First-principles data

PBEsol gives the band of the C-C stretch of CH bonded to two C and Hf (the lower in wavenumber of 2 such; 2 modes per cell) at the reacting site after the step O-Hf(C5H5)2Cl* + H2O → O-Hf(C5H5)2(OH)* + HCl (earlier: HfCp2Cl2 binds at O-H and loses Cl as HCl) on α-cristobalite SiO2(101) surface with 4.9 single silanol groups per nm² (cell area 1.6 nm²) (remark: another conformer than in r2SCAN+rVV10; the product may have lower forms) a mean length of the stretching bonds of 1.418 Å.
PBEsol gives the band of the antisymmetric N-H stretch of weakly hydrogen-bonded NH2 bonded to Hf and Si (the lower in wavenumber of 2 such; one mode per cell) at the reacting site after the step N-H* + N-HfCl3* → (N)2HfCl2* + HCl (earlier: HfCl4 binds at N-H and loses Cl as HCl) on β-Si3N4(0001) with 6.0 NH2 and 6.0 NH per nm² (1.5 nm² cell) (remark: another conformer than in r2SCAN+rVV10; the product may have lower forms) a mean length of the stretching bonds of 1.034 Å.